Within rVV10, ThNAt in P4/nmm is found to have an elastic tensor component C13 of 18.18 GPa, an elastic tensor component C33 of 33.25 GPa, an elastic tensor component C44 of 13.23 GPa and a Poisson's ratio from the Hill-averaged bulk and shear moduli of 0.231. Within GFN1-xTB (tight binding), the point defect N_C (site 3 of 3) in Si₃C in R3 (on 1 of 12 sublattice sites) (remark: doubtful: a missing or small moment may come from starting with too little spin, or none) is found to have a theoretical max. energy gap near E_F of 0.490 eV and a theoretical energy gap between occupied and unoccupied states of 0.000 eV.